cubic Co₂Ta [No. 227], Ta-site Mo (MoTa), 1 in 8 by DFT (PBEsol) -> DOS within ~0.4 eV of EF 1.440 states/eV per atom, spin polarization near the Fermi level -8.99 %, total spin moment per cell 4.318 μ_B, max. atomic spin moment ms 0.312 μ_B
triclinic Cu₄Pt₃Fe [No. 2] by DFT (r2SCAN) -> DOS within ~0.4 eV of EF 0.502 states/eV per atom, spin polarization near the Fermi level -35.75 %, max. atomic spin moment ms 3.256 μ_B
orthorhombic Pd₄PtNb [No. 65] by DFT (PBEsol) -> bulk modulus 223 GPa
hexagonal ordered K₀.₅Na₂.₅P [No. 187] by DFT (PBEsol) (remark: doubtful: the cell and its end members may not have kept one structure) -> E_mix (ref. Na₃P and K₃P, both P63/mmc) 50.53 meV atom⁻¹
tetragonal FeLa₂BaS₅ [No. 140] by DFT (PBEsol) (remark: doubtful: it relaxed to a cell whose proportions differ from the given one's by over 8%) -> computed E_gap (HOMO-LUMO) 0.000 eV
ZnBeS₂, (11-20)-oriented film, about 7 Å thick ({110} on the underlying cubic axes) by DFT (LDA) -> ionisation energy 6.5 eV
hexagonal Zr₅Ge₃ [No. 193], Zr-site Ta (TaZr) (15-fold site), 1 in 20 by PET-OMAD-S (machine-learned potential) -> substitution energy E_sub 1.1 eV
cubic PdPt₆Mg [No. 225], neutral Pt monovacancy (VPt), 32-atom cell, from the pure elements by SG4 (remark: doubtful: it includes the strain energy of another functional's geometry) -> formation energy E_f 2.0 eV